Simulation summary

Calculations on Li_Be in bromellite (beryllium oxide) (charge -1, no free-carrier scattering, 1e20 defects/cm³, averaged over directions) with HSE06 (partly with r2SCAN force constants) + T-matrix and Boltzmann transport (remark: the same calculation in r2SCAN missed its lab check on dopants that give free carriers; the defect's scattering is probably a little low) yield a κL (300 K, defect IFC perturbation only) of 239 W m-1 K-1.

With r2SCAN + T-matrix and Boltzmann transport, we obtain for As on C's site in 4H-SiC (P63mc) (4H polytype, hexagonal (h) C site, charge +1, no free-carrier scattering, averaged over directions) (remark: this method missed its lab check on dopants that give free carriers; the defect's scattering is probably a little low) a phonon thermal conductivity at room temperature and a defect density of 1 × 10¹⁷ cm⁻³ of 427 W m-1 K-1, a phononic thermal conductivity at room temperature with 1 × 10¹⁸ defects per cubic centimeter of 410 W m-1 K-1, a κL at room temperature with 1 × 10¹⁹ defects/cm³ of 332 W m-1 K-1 and a κL at room temperature with 1 × 10²⁰ defects/cm³ of 186 W m-1 K-1.

Calculations on Al_Ga in zinc-blende gallium phosphide (neutral) with r2SCAN + T-matrix and Boltzmann transport (remark: this method missed its lab check) yield a phonon thermal conductivity at room temperature and a defect density of 1 × 10¹⁷ cm⁻³ of 104 W m-1 K-1, a phononic thermal conductivity at room temperature with 1 × 10¹⁸ defects per cubic centimeter of 103 W m-1 K-1, a κL at room temperature with 1 × 10¹⁹ defects/cm³ of 99.8 W m-1 K-1, a κL at room temperature with 1 × 10²⁰ defects/cm³ of 77.5 W m-1 K-1 and a kL (300 K, defect conc. 1e21 cm⁻³) of 35.2 W m-1 K-1.

With r2SCAN + T-matrix and Boltzmann transport, we obtain for C_As in zinc-blende gallium arsenide (charge -1, no free-carrier scattering, 1e20 defects/cm³) (remark: this method missed its lab check on dopants that give free carriers) a LTC at room temperature with the defect modelled solely by its mass difference ΔM of 36.1 W m-1 K-1.